am-SiO$_2$ with a surface OH concentration of 4.1 per nm², N atom (in a molecule with no bond to the surface; bonded to 2 C and Si; accepting an H bond from O) of intact adsorbed trimethyl(pyrrolidino)silane, coverage = 0.69/nm2
functional: r²SCAN ΔSCF on r²SCAN+rVV10 geometries
remark: its lab check passed, but had no case like this; one small patch, and a learned potential made the glass; the surface is metastable, as it has a lower form; at best metastable, as a reacted form is lower
N 1s core ionization energy (relative to the vacuum level of the surface with no adsorbate, calibrated using one experimental peak): 404.23 eV

amorphous Si$_3$N$_4$ slab terminated by NH$_2$ (4.3 nm⁻²) and NH (4.3 nm⁻²), surface N atom (bonded to H and Si, and to Hf of the adsorbate; 0.7 Å below the adsorbate-free surface's top heavy atom) beside reacted HfI4 (split into HfI3 (on N) and I (on Si)), coverage = 0.86/nm2
functional: HSE06 ΔSCF on r²SCAN+rVV10 geometries
remark: its lab check passed, but had no case like this; one small patch, and a learned potential made the glass; the surface is metastable, as it has a lower form; other products may be lower
N 1s core ionization energy (relative to the vacuum level of the surface with no adsorbate, calibrated using one experimental peak): 400.55 eV
XPS chemical shift of N 1s from the substrate component: -0.52 eV